DFT results

Formula & Space group & Case & Theory & Remark & Result \\
\hline
Pb$_3$SeTe$_2$ & P-3m1 & - & LDA & - & volume per atom 30.6 Å³/atom \\
Pb$_2$CaSnTe$_4$ & P2/m & - & HISS+SOC & - & calculated energy gap 0.17 eV \\
SiS2 & C2221 & - & r²SCAN+D4 & - & lowest optical phonon frequency at Γ (imaginary shown as negative) -45.47 cm^-1; average high-frequency dielectric constant 4.913; n$_{avg}$ (long-wavelength limit, mean over directions) 2.216 \\
Ca$_2$RuZn$_3$ & R-3m & - & PBEsol & - & volume per atom 18.1 Å³/atom \\
HfNi2P2 & P-3m1 & - & PBEsol & - & volume per atom 13.9 Å³/atom \\
TiTaWAl & P4mm & - & HISS+SOC & - & calculated energy gap 0.00 eV \\
V$_2$Pt & Fmmm & - & HISS & without LO-TO splitting & highest optical phonon frequency at Γ 321 cm^-1 \\
CoGa2Se4 & I-42m & +1.5% biaxial strain in the (001) plane, other dimensions held & PBEsol & - & ω$_{max}$(Γ) of the simulation cell 267.7 cm^-1; largest local spin magnetic moment μ$_{spin}$ 2.043 μ_B; strain energy 3.079 meV atom⁻¹; direction-averaged in-plane stress σ$_{ip}$ (positive for tension) 1.395 GPa \\
TiMoGeSi$_3$ & C2 & - & HSE06 & - & N(E) within ~0.2 eV of E$_F$ 0.240 states/eV per atom \\
In$_3$NbO$_4$ & Imm2 & - & HSE06 & - & calculated energy gap 1.93 eV \\
SrCu$_2$O$_3$ & Cmmm & at p = 15 GPa & SevenNet-l3i5 (machine-learned potential) & - & volume per atom 11.7 Å³/atom \\
In3AsS2 & Immm & - & PBEsol & - & bulk modulus 68 GPa \\
InGaB2Sb4 & Amm2 & - & r²SCAN & - & lowest optical phonon frequency at Γ (imaginary shown as negative) 30.41 cm^-1 \\
Cd$_4$Zn$_3$Te$_7$ & R3m & - & r²SCAN & - & volume per atom 32.3 Å³/atom \\
TaPtNi$_2$ & I4/mmm & - & PBEsol & - & enthalpy of formation -0.50 eV per atom \\
TlCoCl$_3$ (thallium cobalt trichloride) & P6$_3$/mmc & -1.6% biaxial strain parallel to (10-10) & r²SCAN & doubtful: the cells may be in different spin or electronic states, so their differences needn't come from the stated change; without LO-TO splitting & highest optical phonon frequency at Γ 293 cm^-1 \\
Al6WO12 & R-3 & - & PBEsol & without LO-TO splitting & highest optical phonon frequency at Γ 879 cm^-1 \\
Y2GeC & R-3m & - & PBEsol & - & N(E) within ~0.2 eV of E$_F$ 0.357 states/eV per atom; Fermi velocity averaged over the Fermi surface 5.108 10⁵ m/s; VRH shear modulus G 52.58 GPa; Young's modulus (Voigt–Reuss–Hill average) 131.0 GPa; elastic stiffness constant C$_{11}$ 168.7 GPa; elastic stiffness constant C$_{12}$ 51.58 GPa \\
MgPb$_2$I$_6$ & C2/m & uniaxially strained by +3% along [010] & r²SCAN+D3(BJ) & - & cell length a 15.92 angstrom; length of lattice vector b 4.535 angstrom; cell parameter along the c axis 10.57 angstrom; ρ$_{calc}$ 5.383 g/cc; mean NN distance 3.065 angstrom; minimum first-shell distance around Mg 2.901 angstrom \\
Sc2SbTe & R3m & - & r²SCAN & - & room-temperature resistivity 56.8 μΩ cm \\
Ti$_3$Ru & Immm & -2% biaxial strain parallel to (001) & r²SCAN & - & cell length a 3.037 angstrom; length of lattice vector b 4.395 angstrom; cell parameter along the c axis 9.158 angstrom; ρ$_{calc}$ 6.648 g/cc; mean NN distance 2.609 angstrom; minimum first-shell distance around Ti 2.589 angstrom \\
YPt$_3$P & P4mm & - & PBEsol & - & elastic stiffness constant C$_{33}$ 331.8 GPa; elastic stiffness constant C$_{44}$ 67.92 GPa; orientationally averaged unscreened plasma frequency 4.021 eV; in-plane Drude plasma frequency 3.927 eV; c-axis Drude plasma frequency 4.203 eV; ⟨ρλ⟩ (orientational average) 16.40 10⁻¹⁶ Ω m² \\
ZnIn2SnAs4 & I-42m & on the lattice of ZnIn2SnP4 & HISS+SOC & - & calculated minimum direct band gap 1.270 eV \\
CsKLi$_2$ZrS$_4$ & P2 & - & HSE06 & - & volume per atom 28.4 Å³/atom \\